Calculated properties

tin antimonide (Pmma), (3,3) superlattice | r2SCAN (remark: doubtful) | mean density of states in a window of roughly ±0.4 eV centred on E_F: 0.442 states/eV per atom
LaBrClI (Pm), (1,1) superlattice | SCAN+rVV10 | calculated bandgap energy: 3.12 eV
Zr₂CN (P4/mmm), (1,1) superlattice | vdW-DF3-opt2 | average volume per atom: 12.4 Å^3/atom
eta carbide (Fe₂C) | r2SCAN (remark: doubtful: it includes the strain energy of another functional's geometry) | formation energy: 0.19 eV/atom; vs measured: Fe2C (phase not stated): formation enthalpy = 20.6 kJ/mol (298 K)